DFT results

Task: estimate the PET-OMat-S (machine-learned potential) result for LaZnFeO4 [R3m].
Answer: elastic constant C44 58.70 GPa, Poisson's ratio (Hill average) 0.347, longitudinal speed of sound in a polycrystal 5.790 km/s, transverse speed of sound in a polycrystal 2.803 km/s and elastic Debye temperature 387.9 K

Q: What does MACE-MPA-0 (machine-learned potential) give for CdMgSSe [P3m1]?
A: The elastic constant C44 is 13.81 GPa, the Poisson's ratio (Hill average) is 0.351, the longitudinal speed of sound in a polycrystal is 4.131 km/s, the transverse speed of sound in a polycrystal is 1.980 km/s and the elastic Debye temperature is 221.7 K.

Q: What does PET-OMat-S (machine-learned potential) give for TiSn3S8 [R-3m]?
A: The elastic constant C44 is 24.40 GPa, the Poisson's ratio (Hill average) is 0.224, the longitudinal speed of sound in a polycrystal is 4.285 km/s, the transverse speed of sound in a polycrystal is 2.556 km/s and the elastic Debye temperature is 294.5 K.

Q: What does MACE-MPA-0 (machine-learned potential) give for ErFeNiSi₂ [I4̄m2]?
A: The elastic constant C44 is 79.48 GPa.